Within PBE0-D3(BJ), the gas-phase reaction Rh(C5Me5)(CO)2 → Rh(CO)2 + C5Me5 (remark: not checked against measurements) is found to have a bond dissociation enthalpy at 298 K of 348.8 kJ/mol and a reaction entropy at 298 K and 1 bar of 225 J/(mol K).

Within PBE0-D3(BJ), the gas-phase reaction SiCl2(AsH3) → SiCl2 + AsH3 (remark: not checked against measurements) is found to have a bond dissociation enthalpy at 298 K of 33.7 kJ/mol and a reaction entropy at 298 K and 1 bar of 129 J/(mol K).

the gas-phase reaction V(NiPr2)4 → V(NiPr2)3 + NiPr2 was studied in ωB97M(2)//PBE0-D3(BJ) (remark: not checked against measurements), where its bond dissociation enthalpy at 298 K equals 236.8 kJ/mol.

the gas-phase reaction ReCp(CO)3 → ReCp(CO)2 + CO was studied in ωB97M-V//PBE0-D3(BJ) (remark: not checked against measurements), where its bond dissociation enthalpy at 298 K equals 276.7 kJ/mol, its Gibbs energy of reaction at 298 K and 1 bar equals 232 kJ/mol, its Gibbs energy of reaction at 500 K and 1 bar equals 201 kJ/mol and its Gibbs energy of reaction at 700 K and 1 bar equals 170 kJ/mol.

Within ωB97M(2)//PBE0-D3(BJ), the gas-phase reaction WCl3(OH)3 → WCl3(OH)2 + OH (remark: not checked against measurements) is found to have a bond dissociation enthalpy at 298 K of 299.0 kJ/mol.

the gas-phase reaction Sn(NHMe)4 → Sn(NHMe)3 + NHMe was studied in PBE0-D3(BJ) (remark: not checked against measurements), where its bond dissociation enthalpy at 298 K equals 245.6 kJ/mol and its reaction entropy at 298 K and 1 bar equals 182 J/(mol K).

the gas-phase reaction TiCl(NMe2)3 → Ti(NMe2)3 + Cl was studied in PBE0-D3(BJ), where its bond dissociation enthalpy at 298 K equals 472.7 kJ/mol and its reaction entropy at 298 K and 1 bar equals 140 J/(mol K).

the gas-phase reaction Ge(OH)2 → Ge(OH) + OH was studied in ωB97M(2)//PBE0-D3(BJ) (remark: not checked against measurements), where its bond dissociation enthalpy at 298 K equals 451.2 kJ/mol.

Within PBE0-D3(BJ), the gas-phase reaction BF2(OH) → BF(OH) + F (remark: not checked against measurements) is found to have a bond dissociation enthalpy at 298 K of 685.7 kJ/mol and a reaction entropy at 298 K and 1 bar of 142 J/(mol K).

the gas-phase reaction TiCpMe3 → TiCpMe2 + Me was studied in ωB97M(2)//PBE0-D3(BJ), where its bond dissociation enthalpy at 298 K equals 241.1 kJ/mol.

Within PBE0-D3(BJ), the gas-phase reaction TiBr(OMe)3 → TiBr(OMe)2 + OMe (remark: not checked against measurements) is found to have a bond dissociation enthalpy at 298 K of 371.5 kJ/mol and a reaction entropy at 298 K and 1 bar of 190 J/(mol K).

the gas-phase reaction Ru(acac)2(CO)2 → Ru(acac)2(CO) + CO (acac: acetylacetonato) was studied in ωB97M-V//PBE0-D3(BJ) (remark: this method missed its lab check), where its bond dissociation enthalpy at 298 K equals 156.5 kJ/mol, its Gibbs energy of reaction at 298 K and 1 bar equals 110 kJ/mol, its Gibbs energy of reaction at 500 K and 1 bar equals 78 kJ/mol and its Gibbs energy of reaction at 700 K and 1 bar equals 46 kJ/mol.

Within ωB97M-V//PBE0-D3(BJ), the gas-phase reaction SiH3(OSiMe3) → SiH3 + OSiMe3 (remark: not checked against measurements) is found to have a bond dissociation enthalpy at 298 K of 535.4 kJ/mol, a Gibbs energy of reaction at 298 K and 1 bar of 488 kJ/mol, a Gibbs energy of reaction at 500 K and 1 bar of 453 kJ/mol and a Gibbs energy of reaction at 700 K and 1 bar of 418 kJ/mol.

the gas-phase reaction SiH3(nPr) → SiH3 + nPr was studied in ωB97M(2)//PBE0-D3(BJ), where its bond dissociation enthalpy at 298 K equals 361.8 kJ/mol.

Within r2SCAN-D4//PBE0-D3(BJ), the gas-phase reaction CrF2 → CrF + F is found to have a bond dissociation enthalpy at 298 K of 496.3 kJ/mol.

the gas-phase reaction InMe2(NiPr2) → InMe2 + NiPr2 was studied in ωB97M(2)//PBE0-D3(BJ) (remark: not checked against measurements), where its bond dissociation enthalpy at 298 K equals 269.3 kJ/mol.

Within PBE0-D3(BJ), the gas-phase reaction AsI3 → AsI2 + I is found to have a bond dissociation enthalpy at 298 K of 183.2 kJ/mol and a reaction entropy at 298 K and 1 bar of 138 J/(mol K).

Within r2SCAN-D4//PBE0-D3(BJ), the gas-phase reaction BiMe2Br → BiMe2 + Br (remark: not checked against measurements) is found to have a bond dissociation enthalpy at 298 K of 281.7 kJ/mol.

Within r2SCAN-D4//PBE0-D3(BJ), the gas-phase reaction AlCl2(dmp) → AlCl2 + dmp (dmp: 3-dimethylaminopropyl) (remark: not checked against measurements) is found to have a bond dissociation enthalpy at 298 K of 434.9 kJ/mol.

the gas-phase reaction RhCp(C4H6) → RhCp + butadiene (C4H6: butadiene) was studied in PBE0-D3(BJ) (remark: not checked against measurements), where its bond dissociation enthalpy at 298 K equals 325.1 kJ/mol and its reaction entropy at 298 K and 1 bar equals 202 J/(mol K).

Within ωB97M(2)//PBE0-D3(BJ), the gas-phase reaction SO2Cl2 → SO2Cl + Cl (remark: not checked against measurements) is found to have a bond dissociation enthalpy at 298 K of 249.0 kJ/mol.

Within ωB97M(2)//PBE0-D3(BJ), the gas-phase reaction Ta(O)Me3 → Ta(O)Me2 + Me is found to have a bond dissociation enthalpy at 298 K of 342.2 kJ/mol.

Within r2SCAN-D4//PBE0-D3(BJ), the gas-phase reaction Mo(tBu)F5 → MoF5 + tBu is found to have a bond dissociation enthalpy at 298 K of 109.2 kJ/mol.

Within ωB97M(2)//PBE0-D3(BJ), the gas-phase reaction Si(NMe2)3(OMe) → Si(NMe2)2(OMe) + NMe2 (remark: not checked against measurements) is found to have a bond dissociation enthalpy at 298 K of 425.7 kJ/mol.